Computed values

Σ5 (001) coincidence-site-lattice twist boundary decorated with hydrogen in body-centred cubic molybdenum, interstitial, 2.01 solute atoms per nm² / LAK + Landauer transport (remark: the same calculation in r2SCAN missed its lab check on pure metals' clean boundaries; may not be converged) / RA_doped − RA_clean: 0.11 fΩ m² / ASR (area-specific resistance): 1.30 fΩ m² / R̄: 60.8 % / specific Landauer conductance (per unit area): 0.4690 ×10¹⁵ S/m²